Simulation summary

compound & space group & theory & calculated band gap [eV] \\
\hline
NiSc$_{2}$P & #38 & r2SCAN & 0.0 \\
Tl$_{8}$PdNi$_{3}$ & #221 & HSE06 & 0.0 \\